rev-vdW-DF2 run on surface reaction RuOF_ads → RuF_ads + O_ads on single-crystal Ru(0001) finished: length of the breaking Ru-O bond in the transition state = 2.31 Å, absolute value of the transition-state imaginary frequency, frozen slab = 226 cm⁻¹, net adsorbate charge at the transition state from Bader analysis = -0.79 e, ZPE correction to the forward barrier = -0.02 eV